Simulation summary

| Formula | Symmetry | Case | Functional | Formation energy [eV] |
|---|---|---|---|---|
| HfIn$_2$MgO$_6$ | R3, No. 146 | neutral missing magnesium atom (v$_{Mg}$), 40-atom supercell, referenced to the pure elements | DFT (PBEsol) | 9.25 |
| NiZr$_4$Ge | I422, No. 97 | neutral missing germanium atom (v$_{Ge}$), 24-atom supercell, referenced to the pure elements | r2SCAN meta-GGA | 3.55 |